According to r2SCAN+D3(BJ), N2S6V in R3 (+2.25% biaxial strain in the (0001) plane) (remark: doubtful: two programs disagree under rVV10) has a lattice parameter c of 17.54 Å.
At the r2SCAN meta-GGA level, Cd4Se3Te in Pm-3m shows a density of 6.946 g/cm3, a mean NN distance of 2.898 Å, a lattice constant a of 5.795 Å and a mean distance between the cadmium site and the 6 closest atoms of 2.898 Å.
At the B1WC level, AlB3N4 in P-4m2 (+1.2% biaxial strain in the (001) plane) shows a calculated VBM–CBM gap of 4.6 eV.
According to SevenNet-l3i5 (machine-learned potential), LuZrTaO6 (lutetium zirconium tantalum oxide) in P4_2nm has an E_form of -3.3 eV per atom.
At the r2SCAN+SOC level, F2H3Na5 in C2/m shows a calculated VBM–CBM gap of 4.7 eV.
According to r2SCAN meta-GGA, Mg4Zn3O7 (magnesium zinc oxide) in I4/mmm (-1.5% biaxial strain in the (001) plane) has an average lattice thermal conductivity at 300 K of 13.86 W/mK, a lattice thermal conductivity perpendicular to the c axis at 300 K of 16.92 W/mK and an isotopically pure lattice thermal conductivity κ_pure at 300 K, averaged over x, y and z of 14.37 W/mK.
At the SG4 level, C3GeSi5Sn3 in Cm shows an E_form of 0.4 eV per atom.
At the PET-OMAD-S (machine-learned potential) level, AlAsBiGa in Pmc2_1 shows a volume per atom of 27 Å³ per atom.